{"compound": "tetragonal Ca3BN3", "space_group": "#123", "system": "temperature: 300", "method": "PET-MAD, anharmonic (SCPH), on a structure that the potential relaxed and DFT didn't", "lowest static frequency in the superlattice at 300 K by SCPH in a learned potential [cm⁻¹]": 38, "static frequency of the softest mode that doubles the cell at 300 K by SCPH in a learned potential [cm⁻¹]": 38, "anharmonicity σ, with zero-point motion, at 300 K by SCPH in a learned potential": 0.22, "vibrational free energy at 300 K by SCPH in a learned potential [meV per atom]": 46.5, "temperature from which it is stable by SCPH in a learned potential [K]": 0.0, "anharmonicity σ, without zero-point motion, at 300 K by SCPH in a learned potential": 0.20}